Calculated properties

| compound | case | theory | remark | harmonic wavenumber (intensity-weighted mean) [cm-1] |
|---|---|---|---|---|
| α-cristobalite SiO2(101) with 4.9 single silanols per nm² | band of the Si-O stretch of OH bonded to Si (mixed with the bend of OH bonded to Si; motion of the slab's own bonds; 5 modes per cell) at the reacting site before the step Hf-O-H* + AlMe3 → Hf-O-AlMe2* + CH4 (earlier: HfCl4 binds at O-H and loses Cl as HCl, then H2O replaces the grafted group's Cl with OH, releasing HCl (three times)), 1.6 nm² cell | PBEsol | such values missed their lab check in r2SCAN+rVV10 | 919 |